Computed values

crystal & symmetry & case & method & E$_{vac}$ − E$_{VBM}$ [eV] \\
\hline
hafnium sulfide HfS$_2$ & R-3m & two-dimensional crystal, 1-layer & r2SCAN+D3(BJ) & 6.7 \\
CaCs$_2$ClI$_3$ (010) & Immm & t$_{film}$ = 15.1 Å & r2SCAN+D3(BJ) & 5.7 \\